First-principles data

formula & space group & case & functional & work function [eV] \\
\hline
Hf₄In₂N₃ & P3̄m1 & (0001)-oriented surface & r2SCAN meta-GGA & 4.0 \\
MgAu2In2 & Pmmn & (012) surface & r2SCAN meta-GGA & 3.9 \\
delafossite CuFeO₂ & R3̄m & (011̄2)-oriented surface & r2SCAN meta-GGA & 4.8 \\
CoO₂Pt delafossite & - & (101̄1)-oriented surface, treated as non-magnetic & r2SCAN meta-GGA & 4.5 \\
Ba₄I₃In & P2/c & (101̄)-oriented surface & r2SCAN+rVV10 & 2.2 \\
OsTcV₂ & Fm3̄m & (221)-oriented surface & r2SCAN meta-GGA & 4.2 \\
Ge₈V₁₁ & Pnma & (100)-oriented surface & r2SCAN meta-GGA & 4.6 \\
LiSnTe₂ & R3̄m & (0001)-oriented surface & r2SCAN meta-GGA & 3.7 \\
LaNi2In2 & C2/m & (40-1) surface, no spin & r2SCAN+rVV10 & 3.9 \\
NbNi₂ & Fd3̄m & (211)-oriented surface & r2SCAN meta-GGA & 4.4 \\
Sc3Ni2Al4 & Cmcm & (310) surface & r2SCAN meta-GGA & 3.5 \\
Mg2Rh3Si & Cmmm & (132) surface & r2SCAN meta-GGA & 4.3 \\
FeSiB & Cmcm & (131) surface & r2SCAN meta-GGA & 4.6 \\
Os₃Ta & Pm3̄m & (110)-oriented surface & r2SCAN meta-GGA & 4.5 \\
NiV & I4₁/amd & (100)-oriented surface & r2SCAN meta-GGA & 4.1 \\
Ga₂LuNi & Cmcm & (010)-oriented surface, treated as non-magnetic & r2SCAN meta-GGA & 3.2 \\
Zr2Ta3Ge4 & Pnma & (120) surface & r2SCAN meta-GGA & 4.1 \\
Fe₃GeZr₂ & P6₃/mmc & (101̄2)-oriented surface & r2SCAN meta-GGA & 3.4 \\
Pd₂Ta & Immm & (015)-oriented surface & r2SCAN meta-GGA & 4.6 \\
AuBaSi₃Sr & Fmmm & (110)-oriented surface & r2SCAN meta-GGA & 3.0 \\
Hf4NbN5 & I4/m & (100) surface & DFT (PBEsol) & 2.7 \\
Al₅Sr & P6/mmm & (101̄2)-oriented surface & r2SCAN+rVV10 & 3.7 \\
Ag₂Mg₇ & P3̄m1 & (011̄2)-oriented surface & r2SCAN meta-GGA & 3.6 \\
B₂ReTi₂ & P4/mbm & (201)-oriented surface & r2SCAN meta-GGA & 4.5 \\
Al₃Hf₅N & P6₃/mcm & (213̄0)-oriented surface & r2SCAN meta-GGA & 4.2 \\
Cu₂La₂Sn & Cmmm & (111)-oriented surface & r2SCAN meta-GGA & 3.4 \\
Hf2Ti3Ge4 & P21/c & (100) surface & r2SCAN meta-GGA & 4.9 \\
Heusler AlNbNi₂ & - & (110)-oriented surface, treated as non-magnetic & r2SCAN meta-GGA & 4.3 \\
MoGe2 & Pnma & (001) surface & RPBE & 4.5 \\
AgSn₃Sr & I4mm & (110)-oriented surface & r2SCAN+rVV10 & 3.7 \\
IrZn₃ & Pm3̄m & (221)-oriented surface & r2SCAN meta-GGA & 4.4 \\
GaNb₅Sb₂ & I4/mcm & (411)-oriented surface & r2SCAN meta-GGA & 4.0 \\